DFT results

According to r²SCAN with spin–orbit coupling, positive charge carriers (holes) in monoclinic Al₃AsTe₃ [Cm] (remark: The undoped crystal's own electrons and holes change the coefficient by 10 μV/K or more up to 10¹⁹ per cm³ at 900 K, and the second set's often at heavier doping and lower temperature too. Those values hang on the gap, and on giving electrons and holes the same relaxation time. r2SCAN usually makes a gap too narrow. HSE06 gives these bands a gap of 1.13 eV) has a thermopower S with 1e+18 carriers/cm³ at 300 K of 563 μV K⁻¹, a thermopower S with 1e+19 carriers/cm³ at 300 K of 365 μV K⁻¹, a thermopower S with 1e+20 carriers/cm³ at 300 K of 175 μV K⁻¹ and a thermopower S with 1e+21 carriers/cm³ at 300 K of 31 μV K⁻¹. At the HSE06 with spin–orbit coupling level, mobile electrons in monoclinic SbSe₃Y [P2₁/m] shows a thermopower S with 1e+18 carriers/cm³ at 300 K of -480 μV K⁻¹, a thermopower S with 1e+19 carriers/cm³ at 300 K of -284 μV K⁻¹, a thermopower S with 1e+20 carriers/cm³ at 300 K of -104 μV K⁻¹ and a thermopower S with 1e+21 carriers/cm³ at 300 K of -21 μV K⁻¹. According to HSE06 with spin–orbit coupling, positive charge carriers (holes) in cubic Ba₂CdO₆U [Fm-3m] has a thermopower S with 1e+18 carriers/cm³ at 300 K of 636 μV K⁻¹, a thermopower S with 1e+19 carriers/cm³ at 300 K of 439 μV K⁻¹, a thermopower S with 1e+20 carriers/cm³ at 300 K of 247 μV K⁻¹ and a thermopower S with 1e+21 carriers/cm³ at 300 K of 97 μV K⁻¹. At the r²SCAN with spin–orbit coupling level, mobile electrons in monoclinic AuSrTe₃Y [P2₁/m] (remark: The undoped crystal's own electrons and holes change the coefficient by 10 μV/K or more up to 10¹⁸ per cm³ at 600 K and up to 10¹⁹ at 900 K, and the second set's often at heavier doping and lower temperature too. Those values hang on the gap, and on giving electrons and holes the same relaxation time. r2SCAN usually makes a gap too narrow. HSE06 gives these bands a gap of 0.79 eV) shows a thermopower S with 1e+18 carriers/cm³ at 300 K of -392 μV K⁻¹, a thermopower S with 1e+19 carriers/cm³ at 300 K of -203 μV K⁻¹ and a thermopower S with 1e+20 carriers/cm³ at 300 K of -67 μV K⁻¹. According to r²SCAN with spin–orbit coupling, electrons in Sr2MgWN4 [Pmmn] has a thermopower S with 1e+18 carriers/cm³ at 300 K of -553 μV K⁻¹, a thermopower S with 1e+19 carriers/cm³ at 300 K of -355 μV K⁻¹, a thermopower S with 1e+20 carriers/cm³ at 300 K of -164 μV K⁻¹ and a thermopower S with 1e+21 carriers/cm³ at 300 K of -37 μV K⁻¹. According to r²SCAN with spin–orbit coupling, holes in SrAg2Ge2 [I4/mmm] (remark: The undoped crystal's own electrons and holes change the coefficient by 10 μV/K or more up to 10²⁰ per cm³ at 300 K, up to 10²¹ at 600 K and up to 10²¹ at 900 K, and the second set's often at heavier doping and lower temperature too. Those values hang on the overlap, and on giving electrons and holes the same relaxation time. r2SCAN can close a real gap) has a thermopower S with 1e+18 carriers/cm³ at 300 K of 2 μV K⁻¹, a thermopower S with 1e+19 carriers/cm³ at 300 K of 2 μV K⁻¹, a thermopower S with 1e+20 carriers/cm³ at 300 K of 2 μV K⁻¹ and a thermopower S with 1e+21 carriers/cm³ at 300 K of 2 μV K⁻¹. At the HSE06 with spin–orbit coupling level, positive charge carriers (holes) in rhombohedral BBe₂FO₃ [R-3c] shows a thermopower S with 1e+18 carriers/cm³ at 300 K of 657 μV K⁻¹, a thermopower S with 1e+19 carriers/cm³ at 300 K of 459 μV K⁻¹, a thermopower S with 1e+20 carriers/cm³ at 300 K of 266 μV K⁻¹ and a thermopower S with 1e+21 carriers/cm³ at 300 K of 104 μV K⁻¹. According to HSE06 with spin–orbit coupling, electrons in Ag2GeP2 [I-42d] has a thermopower S with 1e+18 carriers/cm³ at 300 K of -320 μV K⁻¹, a thermopower S with 1e+19 carriers/cm³ at 300 K of -145 μV K⁻¹ and a thermopower S with 1e+20 carriers/cm³ at 300 K of -36 μV K⁻¹.